Simulation summary

We ran SevenNet-l3i5 (machine-learned potential) on a neutral P vacancy (next to 1 Ag, 2 Hg and 1 P) in Ag5Hg4P8Cl5 (C2/m) (44-atom cell, from the pure elements) and found that its E_f is 1.47 eV. We ran PET-OMat-S (machine-learned potential) on neutral antisite Zn on the Si sublattice in Ag2ZnSiTe4 (I-42m, no. 121) (32-atom supercell, referenced to the pure elements) and found that its E_f is -0.49 eV. When a neutral missing Rh atom (4-fold site) in CaRh6As4 (P-6m2, no. 187) (33-atom supercell, referenced to the pure elements) is calculated with HSE06 (remark: doubtful: it includes the strain energy of another functional's geometry), the E_f is 1.36 eV. When a neutral La vacancy in LaHCl2 (P63/mmc) (32-atom cell, from the pure elements) is calculated with rVV10, the E_f is 8.39 eV. We ran vdW-DF-cx on a neutral missing O atom in NbOCl2Br (C2, no. 5) (30-atom supercell, referenced to the pure elements) (remark: doubtful: it includes the strain energy of another functional's geometry) and found that its E_f is 5.00 eV. We ran r²SCAN+D3(BJ) on a neutral missing B atom in AlBNP (R3m, no. 160) (64-atom supercell, referenced to the pure elements) and found that its E_f is 3.56 eV. We ran SevenNet-0 (machine-learned potential) on a neutral N vacancy in Hf2AlN MAX phase (P63/mmc) (32-atom cell, from the pure elements) and found that its E_f is 4.05 eV. We ran PBEsol on a neutral interstitial H atom in V3W (Fm-3m, no. 225) (tungsten-rich, 32 atoms/cell) and found that its E_f is -0.29 eV. We ran r2SCAN on a neutral missing O atom (next to 1 Si) in SnGeSi2O8 (P-4, no. 81) (24-atom supercell, referenced to the pure elements) and found that its E_f is 3.51 eV. We ran PBEsol on a neutral missing Cl atom in BeCu2Cl4 (I-42m, no. 121) (35-atom supercell, referenced to the pure elements) and found that its E_f is 3.84 eV. We ran r²SCAN+D3(BJ)-ATM on a neutral Au vacancy in SrLaAuSTe2 (Cmcm) (36-atom cell, from the pure elements) and found that its E_f is 0.49 eV. When a neutral N interstitial in HfZrTi4N6 (P3m1) (48-atom cell, from the pure elements) is calculated with r2SCAN, the E_f is 4.07 eV. We ran MACE-MPA-0 (machine-learned potential) on a neutral native Au interstitial in Sr2Au4InGa3 (P-4m2, no. 115) (30-atom supercell, referenced to the pure elements) and found that its E_f is 0.61 eV. When neutral antisite As on the Sn sublattice in SnSi2As4 (P-42m, no. 111) (28-atom supercell, referenced to the pure elements) is calculated with LDA (remark: doubtful: it includes the strain energy of another functional's geometry), the E_f is 0.70 eV. We ran LDA on a neutral missing Cs atom in Cs2NaNbOF5 (I4mm, no. 107) (30-atom supercell, referenced to the pure elements) (remark: doubtful: it includes the strain energy of another functional's geometry) and found that its E_f is 1.95 eV. We ran SevenNet-l3i5 (machine-learned potential) on a neutral Sr vacancy in Sr2IrCu3Ga4 (P-4m2) (30-atom cell, from the pure elements) and found that its E_f is 2.74 eV. We ran r2SCAN on neutral antisite Sb on the Pd sublattice (site 2 of 3) in Pd5Cu2Sb (Fmmm, no. 69) (32-atom supercell, referenced to the pure elements) and found that its E_f is 0.52 eV. We ran BEEF-vdW on a neutral missing S atom (site 2 of 2) in Pt3TeS2Se3 (Cm, no. 8) (27-atom supercell, referenced to the pure elements) (remark: doubtful: it includes the strain energy of another functional's geometry) and found that its E_f is 1.11 eV. We ran PET-MAD-S 1.6 (machine-learned potential) on a neutral Mg vacancy in Mg2RhSi (P63/mmc) (32-atom cell, from the pure elements) and found that its E_f is 0.44 eV. We ran PET-OMat-S (machine-learned potential) on neutral antisite Ge on the In sublattice (site 2 of 2) in In2SnGeTe4 (P2/m, no. 10) (32-atom supercell, referenced to the pure elements) and found that its E_f is 0.47 eV. When a neutral O vacancy (next to 2 Ga) in BiGaO3 (P21/c) (40-atom cell, from the pure elements) is calculated with r2SCAN, the E_f is 4.37 eV. When neutral antisite Sb on the In sublattice (site 5 of 6) in In6GaSb7 (P1, no. 1) (28-atom supercell, referenced to the pure elements) is calculated with r2SCAN (remark: doubtful: it includes the strain energy of another functional's geometry), the E_f is 1.74 eV. We ran r²SCAN+SOC on a neutral missing F atom (3-fold site) in MgAgF4 (P21/c, no. 14) (24-atom supercell, referenced to the pure elements) (remark: doubtful: it includes the strain energy of another functional's geometry) and found that its E_f is 2.11 eV. When neutral antisite Pb on the Te sublattice (site 1 of 2) in Pb3CdSeTe3 (Pmmm, no. 47) (32-atom supercell, referenced to the pure elements) is calculated with r2SCAN (remark: doubtful), the E_f is 1.98 eV. We ran PBEsol on a neutral Ca-on-Pt antisite (4-fold site) in Ca2Pt3CuAl4 (P-4m2) (30-atom cell, from the pure elements) (remark: doubtful: it relaxed to a cell whose proportions differ from the given one's by over 8%) and found that its E_f is 3.36 eV. When a neutral missing W atom in W2Mo5 (I4/mmm, no. 139) (molybdenum-rich, 35 atoms/cell) is calculated with r²SCAN+SOC (remark: doubtful: it includes the strain energy of another functional's geometry), the E_f is 3.18 eV. When a neutral missing Ag atom in Au2AgAl (P4/mmm, no. 123) (32-atom supercell, referenced to the pure elements) is calculated with r²SCAN+SOC, the E_f is 0.71 eV. We ran PBEsol on a neutral native Y interstitial in Mg2Y3 (P4/mmm, no. 123) (yttrium-rich, 40 atoms/cell) and found that its E_f is 2.59 eV. When a neutral Mg vacancy in KNaMg2P2 (P4mm) (24-atom cell, from the pure elements) is calculated with r2SCAN, the E_f is 3.71 eV. We ran PBEsol on neutral antisite B on the As sublattice (next to 2 Ga and 2 In) in InGa4BAs6 (P-4m2, no. 115) (24-atom supercell, referenced to the pure elements) and found that its E_f is 2.33 eV. We ran HSE06+D3(BJ) on a neutral Li interstitial in HgNO3I (Pnma) (48-atom cell, from the pure elements) (remark: doubtful: it includes the strain energy of another functional's geometry) and found that its E_f is -1.36 eV. We ran HSE06 on neutral antisite Si on the Ir sublattice in SrIr2Si2 (I4/mmm, no. 139) (45-atom supercell, referenced to the pure elements) (remark: doubtful: it includes the strain energy of another functional's geometry) and found that its E_f is 3.37 eV.